Calculated properties

Compound & Space group & Case & Method & Remark & Result & measured \\
\hline
ZrSn$_{2}$Se$_{6}$ & - & Sb replacing Se (SbSe) in a sheet, 1 out of 24 & MS1 & doubtful: it includes the strain energy of another functional's geometry & energy of substitution 1.33 eV & - \\
MgVO$_{3}$ & Cmcm & - & vdW-DF-cx & - & largest local magnetic moment (spin contribution) 0.980 μ_B & - \\
Hf$_{2}$Ti$_{3}$Rh & R$\bar{3}$m & neutral Hf antisite on the Rh site (HfRh), supercell size: 24 atoms & r2SCAN & - & density of states N(E) averaged over approximately E$_{F}$ ± 0.4 eV 1.149 states/eV per atom & - \\
FeCoNi$_{3}$ & Cmcm & (001) surface plane, 5.2 Å slab & HSE06 & doubtful: the cells may be in different spin or electronic states, so their differences needn't come from the stated change & total magnetic moment per atom 1.54 μB per atom & - \\
Cu$_{2}$SnP$_{2}$ & P$\bar{3}$m1 & (10$\bar{1}$1) surface plane, 8.8 Å slab & HSE06 & doubtful: it includes the strain energy of another functional's geometry & surface energy 0.49 J m⁻² & - \\
ZrGa$_{2}$Al & I$\bar{4}$m2 & (100) surface plane, 5.8 Å slab & r²SCAN+SOC & doubtful: the cell may not be fully relaxed & WF 4.04 eV & - \\
FrKAg$_{2}$Te$_{2}$ & P$\bar{3}$m1 & Bi replacing Te (BiTe), 1 out of 8 & AM05 & doubtful & net spin magnetisation per cell 0.428 μ_B; largest local magnetic moment (spin contribution) 0.085 μ_B & - \\
MgY$_{3}$Cu$_{8}$ & Cm & Ag replacing Cu (AgCu) (site 3 of 4), 1 out of 24 & HSE06 & - & density of states N(E) averaged over approximately E$_{F}$ ± 0.4 eV 0.478 states/eV per atom & - \\
In$_{3}$Al$_{4}$N$_{7}$ & Imm2 & C replacing N (CN) (next to 3 Al and 1 In), 1 out of 14 & SOGGA11-X & doubtful: the run may have ended in a false, metastable or unconverged electronic or spin state & theoretical widest gap in the density of states around E$_{F}$ 1.110 eV; theoretical E$_{gap}$ (HOMO-LUMO) 0.000 eV; largest local magnetic moment (spin contribution) 0.305 μ_B & - \\
VMoNbS$_{6}$ & Cm & freestanding sheet, 1 monolayer & r²SCAN+D3(BJ) & - & mean nearest-neighbor separation 2.377 Å; vertical height h between the lowest and highest atoms 3.147 Å; lattice constant a 3.230 Å; b-axis lattice constant 16.74 Å & - \\
ordered Sr$_{0.5}$Ca$_{0.5}$Y$_{2}$S$_{4}$ & No. 160 & neutral Y vacancy (4-fold site), vs. pure elements, 28 atoms/cell & r2SCAN & doubtful: the cells may differ in a second way, such as a distortion that only some of them made, so their differences needn't come from the stated change & ΔE$_{f}$ 8.25 eV & - \\
CdSn$_{3}$Te$_{4}$ & P4/mmm & (110) surface plane, 6.2 Å slab & PBEsol & - & surface energy 0.20 J m⁻² & - \\
La2CoAl8 & P4/mmm & neutral Al-on-La antisite, 33-atom cell, from the pure elements & r²SCAN+rVV10+SOC & doubtful: it includes the strain energy of another functional's geometry & ΔE$_{f}$ 2.58 eV & - \\
ZrTi$_{3}$Co$_{4}$Ge$_{4}$ & Cm & - & r2SCAN & - & average distance between Ti and its 14 nearest neighbours 2.829 Å; average distance between Zr and its 14 nearest neighbours 2.881 Å & - \\
MgYScAl & F$\bar{4}$3m & - & PBEsol & - & wavenumber of the lowest-lying optical phonon at the Brillouin zone centre (negative if imaginary) 184.6 cm-1 & - \\
RhPtPd2Ga2 & Pmc21 & (110) surface, 10.8 Å film & LDA & - & density of states N(E) averaged over approximately E$_{F}$ ± 0.2 eV 0.549 states/eV per atom & - \\
gamma-indium(II) selenide & - & freestanding sheet, 3-layer & HSE06+D3 & - & mean nearest-neighbor separation 2.640 Å; vertical height h between the lowest and highest atoms 22.36 Å; mean interlayer distance 8.533 Å & - \\
TiSi2 & P3212 & Ta substituting for Ti, 1 in 9 & MVS & - & density of states N(E) averaged over approximately E$_{F}$ ± 0.4 eV 0.339 states/eV per atom & - \\
Sc2PTe2 & - & Cl substituting for Te in a sheet, 4.17% Cl & PBEsol & doubtful & WF 5.14 eV & - \\
chalcopyrite lithium aluminum ditelluride & - & - & LDA & - & theoretical widest gap in the density of states around E$_{F}$ 2.308 eV; theoretical E$_{gap}$ (HOMO-LUMO) 2.308 eV & - \\
kotulskite (palladium monotelluride) & - & (10$\bar{1}$0) surface plane, 14.4 Å slab & TM & - & WF 4.83 eV & - \\
Pb$_{5}$Se$_{2}$Te$_{3}$ & R$\bar{3}$m & (11$\bar{2}$0) surface plane, 8.9 Å slab & HSE06 & - & surface energy 0.23 J m⁻² & - \\
CuPt-ordered InGaSb$_{2}$ & - & (11$\bar{2}$0) surface plane, 4.5 Å slab & r2SCAN & - & E$_{vac}$ − E$_{CBM}$ 3.79 eV & - \\
Pt2Pd8MgInGe2 & I4/mmm & - & SCAN & doubtful: it includes the strain energy of another functional's geometry & heat of formation -0.54 eV/atom & - \\
Hf$_{3}$Au$_{2}$CuAl$_{3}$ & P$\bar{6}$2m & (10$\bar{1}$0) surface plane, 5.8 Å slab & optPBE-vdW & doubtful: it includes the strain energy of another functional's geometry & surface energy 1.91 J m⁻² & - \\
Y$_{5}$Ru$_{4}$Ga & P4/mmm & (101) surface plane, 13.3 Å slab & r2SCAN & - & surface energy 1.78 J m⁻² & - \\
CrSi2-type niobium digermanide & - & - & OFR2 & - & density of states N(E) averaged over approximately E$_{F}$ ± 0.2 eV 0.402 states/eV per atom & - \\
CrVO4-type indium orthophosphate & Cmcm & - & PBE0 & - & theoretical widest gap in the density of states around E$_{F}$ 5.208 eV; theoretical E$_{gap}$ (HOMO-LUMO) 5.208 eV & band gap 3.8 eV \\
Na$_{2}$ScAgF$_{6}$ & R3 & neutral F interstitial (F$_{i}$), supercell size: 30 atoms & r2SCAN & doubtful & net spin magnetisation per cell 1 μ_B & - \\
SbAlTe$_{3}$ & P2$_{1}$/m & (010) surface plane, 6.1 Å slab & HSE06 & - & theoretical bandgap energy 1.49 eV & - \\
Ag2In & Cmcm & (001) surface, 12.0 Å film & r2SCAN & - & WF 4.28 eV & - \\
HgSe & Pmmn & (001) surface, 19.2 Å film & r2SCAN & doubtful: it includes the strain energy of another functional's geometry & surface energy 0.28 J m⁻² & - \\